hexagonal Ag1 O2 Y1 (space group P63/mmc, #194), calculated at 600 K
functional: r2SCAN meta-GGA
ω at 50% κph accumulation (100 nm grains): 90 cm⁻¹
ω at 90% κph accumulation (100 nm grains): 232 cm⁻¹

AlSiSe3 (space group P-31m), at 600 K
functional: r2SCAN+rVV10
ω at 50% κph accumulation (100 nm grains): 63 cm⁻¹
ω at 90% κph accumulation (100 nm grains): 117 cm⁻¹

monoclinic Mg2 Te3 (space group C2/c, #15), calculated at 300 K
functional: r2SCAN+rVV10
ω at 50% κph accumulation (100 nm grains): 42 cm⁻¹
ω at 90% κph accumulation (100 nm grains): 106 cm⁻¹

double perovskite La2MgSnO6, calculated at 300 K
functional: r2SCAN meta-GGA
ω at 50% κph accumulation (100 nm grains): 63 cm⁻¹
ω at 90% κph accumulation (100 nm grains): 266 cm⁻¹

ZnNi2O4 (space group I41/a), at 300 K
functional: r2SCAN+U
ω at 50% κph accumulation (100 nm grains): 103 cm⁻¹
ω at 90% κph accumulation (100 nm grains): 261 cm⁻¹

Al3CrO6 (space group Pc), at 600 K
functional: r2SCAN+U
ω at 50% κph accumulation (100 nm grains): 161 cm⁻¹
ω at 90% κph accumulation (100 nm grains): 374 cm⁻¹

orthorhombic Ba2 Bi1 Mn1 S5 (space group Cmc21, #36), calculated at 300 K
functional: r2SCAN+rVV10
ω at 50% κph accumulation (100 nm grains): 40 cm⁻¹
ω at 90% κph accumulation (100 nm grains): 103 cm⁻¹

hexagonal AgCoO2 (silver cobalt oxide) (space group P63/mmc, #194), calculated at 600 K
functional: r2SCAN+U
ω at 50% κph accumulation (100 nm grains): 178 cm⁻¹
ω at 90% κph accumulation (100 nm grains): 344 cm⁻¹

Sr2TiO4 (space group P21/c), at 300 K
functional: r2SCAN meta-GGA
ω at 50% κph accumulation (100 nm grains): 58 cm⁻¹
ω at 90% κph accumulation (100 nm grains): 298 cm⁻¹

monoclinic CuSeO4 (copper selenate) (space group P21/m, #11), calculated at 600 K
functional: r2SCAN meta-GGA
ω at 50% κph accumulation (100 nm grains): 71 cm⁻¹
ω at 90% κph accumulation (100 nm grains): 289 cm⁻¹

Nb2Pd3Se8 (space group Pbam), at 300 K
functional: r2SCAN meta-GGA
ω at 50% κph accumulation (100 nm grains): 57 cm⁻¹
ω at 90% κph accumulation (100 nm grains): 114 cm⁻¹

BaCuScSe3 (space group Cmcm), at 300 K
functional: r2SCAN meta-GGA
ω at 50% κph accumulation (100 nm grains): 56 cm⁻¹
ω at 90% κph accumulation (100 nm grains): 155 cm⁻¹

rhombohedral F6 Ga1 Rh1 (space group R-3, #148), calculated at 600 K
functional: r2SCAN meta-GGA
ω at 50% κph accumulation (100 nm grains): 86 cm⁻¹
ω at 90% κph accumulation (100 nm grains): 199 cm⁻¹

cubic Ba2 Cr1 O6 Sb1 (space group Fm-3m, #225), calculated at 600 K
functional: r2SCAN+U
ω at 50% κph accumulation (100 nm grains): 93 cm⁻¹
ω at 90% κph accumulation (100 nm grains): 267 cm⁻¹

BaGe6N8 (space group Imm2), at 300 K
functional: r2SCAN meta-GGA
ω at 50% κph accumulation (100 nm grains): 126 cm⁻¹
ω at 90% κph accumulation (100 nm grains): 260 cm⁻¹

orthorhombic Eu1 I3 Rb1 (space group Cmcm, #63), calculated at 300 K
functional: r2SCAN+rVV10
ω at 50% κph accumulation (100 nm grains): 31 cm⁻¹
ω at 90% κph accumulation (100 nm grains): 100 cm⁻¹

Cd2P3I (space group C2/c), at 600 K
functional: r2SCAN meta-GGA
ω at 50% κph accumulation (100 nm grains): 40 cm⁻¹
ω at 90% κph accumulation (100 nm grains): 164 cm⁻¹

monoclinic Ba1 O6 P1 V1 (space group P21/c, #14), calculated at 600 K
functional: r2SCAN meta-GGA
ω at 50% κph accumulation (100 nm grains): 48 cm⁻¹
ω at 90% κph accumulation (100 nm grains): 280 cm⁻¹

triclinic Cu1 O8 P2 Zn2 (space group P-1, #2), calculated at 300 K
functional: r2SCAN meta-GGA
ω at 50% κph accumulation (100 nm grains): 80 cm⁻¹
ω at 90% κph accumulation (100 nm grains): 191 cm⁻¹

Cs5As2Br12 (space group R-3m), at 300 K
functional: r2SCAN+rVV10
ω at 50% κph accumulation (100 nm grains): 19 cm⁻¹
ω at 90% κph accumulation (100 nm grains): 74 cm⁻¹

orthorhombic Ag1 Bi2 O8 Ru1 (space group Cmmm, #65), calculated at 600 K
functional: r2SCAN meta-GGA
ω at 50% κph accumulation (100 nm grains): 70 cm⁻¹
ω at 90% κph accumulation (100 nm grains): 180 cm⁻¹

monoclinic Ba2 Cu2 O10 Pt1 Sr1 Y2 (space group C2/m, #12), calculated at 300 K
functional: r2SCAN meta-GGA
ω at 50% κph accumulation (100 nm grains): 76 cm⁻¹
ω at 90% κph accumulation (100 nm grains): 305 cm⁻¹

tetragonal As1 B2 P1 (space group P-4m2, #115), calculated at 600 K
functional: r2SCAN meta-GGA
ω at 50% κph accumulation (100 nm grains): 192 cm⁻¹
ω at 90% κph accumulation (100 nm grains): 317 cm⁻¹

Sr2MnAlO5 (space group Ima2), at 300 K
functional: r2SCAN+U
ω at 50% κph accumulation (100 nm grains): 99 cm⁻¹
ω at 90% κph accumulation (100 nm grains): 466 cm⁻¹

orthorhombic Hg1 P2 (space group Pna21, #33), calculated at 600 K
functional: r2SCAN meta-GGA
ω at 50% κph accumulation (100 nm grains): 32 cm⁻¹
ω at 90% κph accumulation (100 nm grains): 163 cm⁻¹

rhombohedral Cs1 Hf2 O12 P3 (space group R-3c, #167), calculated at 600 K
functional: r2SCAN meta-GGA
ω at 50% κph accumulation (100 nm grains): 64 cm⁻¹
ω at 90% κph accumulation (100 nm grains): 202 cm⁻¹

KLuO2 (space group R-3m), at 300 K
functional: r2SCAN meta-GGA
ω at 50% κph accumulation (100 nm grains): 107 cm⁻¹
ω at 90% κph accumulation (100 nm grains): 172 cm⁻¹

trigonal Al1 I1 O6 Sr1 (space group P-31c, #163), calculated at 600 K
functional: r2SCAN meta-GGA
ω at 50% κph accumulation (100 nm grains): 86 cm⁻¹
ω at 90% κph accumulation (100 nm grains): 289 cm⁻¹

HoPdBi (space group F-43m), at 300 K
functional: r2SCAN meta-GGA
ω at 50% κph accumulation (100 nm grains): 67 cm⁻¹
ω at 90% κph accumulation (100 nm grains): 113 cm⁻¹

monoclinic Cu2 Ge1 Ni1 O4 (space group P2/m, #10), calculated at 600 K
functional: r2SCAN+U
ω at 50% κph accumulation (100 nm grains): 137 cm⁻¹
ω at 90% κph accumulation (100 nm grains): 305 cm⁻¹

orthorhombic Pd2 Sn1 (space group Pnma, #62), calculated at 300 K
functional: r2SCAN meta-GGA
ω at 50% κph accumulation (100 nm grains): 53 cm⁻¹
ω at 90% κph accumulation (100 nm grains): 128 cm⁻¹

orthorhombic K1 Na1 S1 (space group Pnma, #62), calculated at 300 K
functional: r2SCAN meta-GGA
ω at 50% κph accumulation (100 nm grains): 65 cm⁻¹
ω at 90% κph accumulation (100 nm grains): 171 cm⁻¹